First-principles data

Ge(100)-(2×1) in the aligned arrangement of OH and H, one of each per dimer, the OH all on the same side of the row, recoil ejection of H from the surface, outermost H atom with 1 H-O bond to the surface, recoil along the outward surface normal, 1.28 nm² cell, 0 K; r²SCAN molecular dynamics (remark: this method missed its lab check on differences between elements' cohesive energies); recoil energy threshold 5.52 eV; threshold recoil energy / frozen-atom removal energy 1.16
hydroxylated monoclinic HfO2(-111), with 2.3 terminal OH and 2.3 bridging OH per nm², recoil ejection of O from the surface, kick along the outward normal to the O atom, which has 3 O-Hf bonds to the surface and lies 1.75 Å below the highest atom, 1.31 nm² cell at 0 K; r²SCAN molecular dynamics (remark: not checked against measurements); recoil energy threshold 10.5 eV; threshold recoil energy / frozen-atom removal energy 1.08